Calculated properties

| crystal | case | theory | remark | result |
|---|---|---|---|---|
| amorphous In-Zn-O with In:Zn = 2:1 | O atom (bonded to 1 In and 2 Zn; 3.65 Å from the defect) at an O vacancy with one H 3.8 Å away (charge -1; as H on metal; the missing O was bonded to 3 In and 1 Zn; the metals nearest to the vacant site are Zn at 1.8 Å, In at 1.8 Å, In at 2.2 Å, Zn at 2.9 Å and In at 3.2 Å) | r2SCAN | such values missed their lab check; a learned potential made the glass; it may ionize in a larger cell; metals trap two of the electrons, and in HSE06 such forms are almost never as stable as charge +1 | NQCC C_Q for ¹⁷O 3.83 MHz; asymmetry parameter η of the electric field gradient tensor 0.73 |
| a-In2O3 | O atom (bonded to 4 In at 2.07 to 2.30 Å) (the higher in coupling of 2 such), defect-free, quenched sample 5 | r2SCAN with semicore states | such values missed their lab check; a learned potential made the glass | NQCC C_Q for ¹⁷O 2.50 MHz |
| amorphous In-Ga-Zn oxide (In:Ga:Zn = 2:3:1) | O atom (neighbours Ga at 1.94 Å (which has 5 O), In at 2.12 Å (6 O), Ga at 2.14 Å (5 O), In at 2.25 Å (5 O); 3.74 Å from the defect) at an O vacancy holding one H (charge +1; as H on metal; the missing O was bonded to 1 In and 2 Ga; nearest metals Ga at 1.8 Å, In at 2.2 Å, Ga at 2.5 Å, Ga at 3.4 Å and Ga at 3.8 Å) | r2SCAN | such values missed their lab check; a learned potential made the glass; the sign means little, as η is near 1 | NQCC C_Q for ¹⁷O -2.46 MHz; asymmetry parameter η of the electric field gradient tensor 0.97 |
| amorphous phase of In-Ga-Zn-O with 1:3:6 cation stoichiometry | O atom (bonded to 5 Zn; 2.90 Å from the defect) at an O vacancy (charge 0; the missing O was bonded to 1 Ga and 3 Zn; nearest metals Zn at 1.5 Å, Ga at 1.6 Å, Zn at 2.0 Å, Zn at 2.7 Å and Zn at 3.5 Å) | r2SCAN | such values missed their lab check; a learned potential made the glass | NQCC C_Q for ¹⁷O 3.81 MHz; asymmetry parameter η of the electric field gradient tensor 0.83 |
| amorphous In-Ga-O with In:Ga = 1:2 | O atom (bonded to 2 In and 1 Ga; 2.61 Å from the defect) at an O vacancy with one H 4.3 Å away (charge +1; as H on metal; the missing O was bonded to 1 In and 2 Ga; the metals nearest to the vacant site are Ga at 1.9 Å, In at 2.0 Å, Ga at 2.3 Å, In at 2.9 Å and Ga at 3.5 Å) | HSE06 on r2SCAN geometries | such values missed their lab check; a learned potential made the glass | NQCC C_Q for ¹⁷O 4.37 MHz |
| amorphous Ga2O3 | O atom (neighbours Ga at 1.83 Å (which has 4 O), Ga at 1.86 Å (4 O), Ga at 1.96 Å (6 O); 3.93 Å from the defect) at an O vacancy with one H 2.4 Å away (charge -1; as H on metal; the missing O was bonded to 4 Ga; the metals nearest to the vacant site are Ga at 1.2 Å, Ga at 1.5 Å, Ga at 3.2 Å, Ga at 3.4 Å and Ga at 3.4 Å) | HSE06 on r2SCAN geometries | such values missed their lab check; a learned potential made the glass; metals trap two of the electrons | NQCC C_Q for ¹⁷O 3.94 MHz; asymmetry parameter η of the electric field gradient tensor 0.59 |
| amorphous phase of In-Ga-Zn-O with 5:1:6 cation stoichiometry | O atom (bonded to 2 In and 1 Zn; 2.76 Å from the defect) at an O vacancy with one H 2.5 Å away (charge -1; as H on metal; the missing O was bonded to 3 In; the metals nearest to the vacant site are In at 1.9 Å, In at 2.2 Å, In at 2.4 Å, In at 2.5 Å and Ga at 3.6 Å) | r2SCAN | such values missed their lab check; a learned potential made the glass; it may ionize in a larger cell; metals trap two of the electrons, and in HSE06 such forms are almost never as stable as charge +1; includes a lasting rearrangement of the glass | NQCC C_Q for ¹⁷O 5.24 MHz; asymmetry parameter η of the electric field gradient tensor 0.15 |
| amorphous In-Ga-Zn oxide (In:Ga:Zn = 3:2:1) | O atom (neighbours Ga at 1.88 Å (which has 4 O), Ga at 1.90 Å (5 O), In at 2.41 Å (6 O), In at 2.43 Å (5 O); 2.47 Å from the defect) at interstitial H (charge -1; as H on metal; nearest metals In at 1.8 Å, Ga at 1.9 Å, Ga at 2.3 Å, In at 2.6 Å and Ga at 3.7 Å) | LAK on r2SCAN geometries | such values missed their lab check; a learned potential made the glass; usually not the lowest form at this charge; includes a lasting rearrangement of the glass | NQCC C_Q for ¹⁷O 3.33 MHz; asymmetry parameter η of the electric field gradient tensor 0.24 |
| amorphous Ga-Zn-O with Ga:Zn = 1:2 | O atom (bonded to 2 Ga and 2 Zn; 3.00 Å from the defect) at an O vacancy holding one H (charge +1; as H on metal; the missing O was bonded to 4 Zn; nearest metals Zn at 1.7 Å, Zn at 1.9 Å, Zn at 2.1 Å, Zn at 2.4 Å and Zn at 3.4 Å) | HSE06 on r2SCAN geometries | such values missed their lab check; a learned potential made the glass | NQCC C_Q for ¹⁷O -3.81 MHz |
| amorphous In-Ga-O with In:Ga = 1:5 | O atom (neighbours Ga at 1.87 Å (which has 4 O), Ga at 1.93 Å (4 O), Ga at 1.95 Å (5 O); 2.26 Å from the defect) at an O vacancy (charge 0; the missing O was bonded to 1 In and 2 Ga; nearest metals Ga at 1.6 Å, Ga at 2.1 Å, In at 2.2 Å, Ga at 3.0 Å and Ga at 3.3 Å) | r2SCAN | such values missed their lab check; a learned potential made the glass | NQCC C_Q for ¹⁷O 5.59 MHz; asymmetry parameter η of the electric field gradient tensor 0.52 |
| amorphous phase of In-Ga-Zn-O with 3:1:1 cation stoichiometry | O atom (bonded to 1 In, 1 Ga and 1 Zn; 2.68 Å from the defect) at interstitial H (charge -1; as a hydroxyl; nearest metals Ga at 2.6 Å, Ga at 2.7 Å, In at 2.7 Å, In at 2.8 Å and In at 3.2 Å) | r2SCAN | such values missed their lab check; a learned potential made the glass; metals trap two of the electrons, and in HSE06 such forms are almost never as stable as charge +1 | NQCC C_Q for ¹⁷O 4.50 MHz; asymmetry parameter η of the electric field gradient tensor 0.75 |
| amorphous In-Ga-O with In:Ga = 2:1 | O atom (bonded to 3 In and 1 Ga at 2.03 to 2.31 Å), defect-free, quenched sample 6 | LAK on r2SCAN geometries | such values missed their lab check; a learned potential made the glass | NQCC C_Q for ¹⁷O 2.07 MHz |
| amorphous In-Ga-O with In:Ga = 3:1 | O atom (bonded to 2 In and 1 Ga; 3.87 Å from the defect) at an O vacancy (charge 0; the missing O was bonded to 2 In and 2 Ga; nearest metals Ga at 1.7 Å, In at 2.3 Å, Ga at 2.4 Å, In at 2.5 Å and Ga at 3.5 Å) | HSE06 on r2SCAN geometries | such values missed their lab check; a learned potential made the glass; the structure isn't a minimum in HSE06; it may ionize in a larger cell | NQCC C_Q for ¹⁷O 5.75 MHz |
| amorphous In-Zn-O with In:Zn = 5:1 | O atom (bonded to 3 In; 3.59 Å from the defect) at interstitial H (charge -1; as a hydroxyl; nearest metals In at 2.4 Å, In at 2.7 Å, In at 2.8 Å, In at 2.8 Å and Zn at 3.2 Å) | HSE06 on r2SCAN geometries | such values missed their lab check; a learned potential made the glass; it may ionize in a larger cell; metals trap two of the electrons, and in HSE06 such forms are almost never as stable as charge +1; includes a lasting rearrangement of the glass | NQCC C_Q for ¹⁷O 5.23 MHz |
| amorphous phase of In-Ga-Zn-O with 1:4:1 cation stoichiometry | O atom (bonded to 3 Ga at 1.85 to 1.86 Å), defect-free, quenched sample 6 | r2SCAN with semicore states | such values missed their lab check; a learned potential made the glass | NQCC C_Q for ¹⁷O 5.10 MHz |
| amorphous phase of In-Ga-Zn-O with 2:1:3 cation stoichiometry | O atom (bonded to 1 Ga and 3 Zn at 1.95 to 2.09 Å), defect-free, quenched sample 7 | LAK on r2SCAN geometries | such values missed their lab check; a learned potential made the glass | NQCC C_Q for ¹⁷O 3.20 MHz |
| amorphous In-Ga-Zn oxide (In:Ga:Zn = 4:1:1) | O atom (bonded to 4 In; to 3 In without the defect; 2.77 Å from the defect) at an O vacancy holding one H (charge -1; as H on metal; the missing O was bonded to 4 In; nearest metals In at 1.9 Å, In at 1.9 Å, In at 2.2 Å, In at 2.7 Å and In at 3.9 Å) | HSE06 on r2SCAN geometries | such values missed their lab check; a learned potential made the glass; it may ionize in a larger cell; metals trap two of the electrons, and in HSE06 such forms are almost never as stable as charge +1 | NQCC C_Q for ¹⁷O 3.10 MHz |
| amorphous Ga-Zn-O with Ga:Zn = 1:1 | O atom (bonded to 1 Ga and 3 Zn; 3.14 Å from the defect) at interstitial H (charge -1; as a hydroxyl; nearest metals Ga at 2.4 Å, Zn at 2.5 Å, Zn at 2.5 Å, Ga at 2.8 Å and Ga at 3.0 Å) | r2SCAN | such values missed their lab check; a learned potential made the glass; metals trap two of the electrons | NQCC C_Q for ¹⁷O 4.10 MHz; asymmetry parameter η of the electric field gradient tensor 0.26 |
| amorphous In-Ga oxide (In:Ga = 1:1) | O atom (bonded to 1 In and 2 Ga at 1.89 to 2.11 Å), defect-free, quenched sample 8 | r2SCAN with semicore states | such values missed their lab check; a learned potential made the glass | NQCC C_Q for ¹⁷O -2.91 MHz |
| amorphous phase of In-Ga-Zn-O with 1:2:1 cation stoichiometry | O atom (bonded to 2 Ga and 1 Zn; 2.92 Å from the defect) at an O vacancy (charge 0; the missing O was bonded to 2 Ga and 2 Zn; nearest metals Ga at 1.3 Å, Zn at 1.8 Å, Zn at 2.0 Å, Ga at 2.4 Å and Ga at 3.2 Å) | LAK on r2SCAN geometries | such values missed their lab check; a learned potential made the glass; includes a lasting rearrangement of the glass | NQCC C_Q for ¹⁷O 4.02 MHz |
| amorphous phase of In-Ga-Zn-O with 1:3:2 cation stoichiometry | O atom (bonded to 2 Ga and 1 Zn; 2.76 Å from the defect) (the higher in coupling of 2 such) at an O vacancy (charge 0; the missing O was bonded to 1 In and 2 Ga; nearest metals Ga at 1.6 Å, Ga at 1.8 Å, In at 2.5 Å, Ga at 3.0 Å and Zn at 3.2 Å) | r2SCAN | such values missed their lab check; a learned potential made the glass | NQCC C_Q for ¹⁷O 5.53 MHz; asymmetry parameter η of the electric field gradient tensor 0.17 |
| amorphous InGaZnO4 (cooled at 3 K/ps) | O atom (bonded to 2 Ga and 1 Zn; 2.56 Å from the defect) at interstitial H (charge +1; as a hydroxyl; nearest metals Ga at 2.3 Å, Ga at 2.6 Å, In at 2.8 Å, Zn at 2.9 Å and In at 3.0 Å) | r2SCAN | such values missed their lab check; a learned potential made the glass; includes a lasting rearrangement of the glass | NQCC C_Q for ¹⁷O 4.67 MHz; asymmetry parameter η of the electric field gradient tensor 0.66 |
| amorphous In-Zn-O with In:Zn = 1:3 | O atom (bonded to 4 Zn; 3.19 Å from the defect) at an O vacancy (charge 0; the missing O was bonded to 1 In and 3 Zn; nearest metals In at 1.7 Å, Zn at 1.8 Å, Zn at 2.1 Å, Zn at 2.5 Å and In at 3.3 Å) | HSE06 on r2SCAN geometries | such values missed their lab check; a learned potential made the glass; it may ionize in a larger cell | NQCC C_Q for ¹⁷O -1.83 MHz |
| amorphous Ga-Zn oxide (Ga:Zn = 5:1) | O atom (bonded to 3 Ga; 3.85 Å from the defect) at an O vacancy with one H 3.9 Å away (charge +1; as H on metal; the missing O was bonded to 3 Ga; the metals nearest to the vacant site are Ga at 1.8 Å, Ga at 2.1 Å, Ga at 2.4 Å, Ga at 2.9 Å and Ga at 3.2 Å) | r2SCAN | such values missed their lab check; a learned potential made the glass | NQCC C_Q for ¹⁷O 5.26 MHz; asymmetry parameter η of the electric field gradient tensor 0.77 |